First-principles data

formula & symmetry & case & method & remark & activation energy for O diffusion in the perfect crystal from MD with a DFT-corrected potential [eV] \\
\hline
BaFeO$_{2}$ & P4$_{2}$/mmc & element: O, temperature: 1200, vacancies: 0 & PET-OMat corrected by r2SCAN+U, by classical dynamics & from a line fitted to a curved Arrhenius plot & 0.85 \\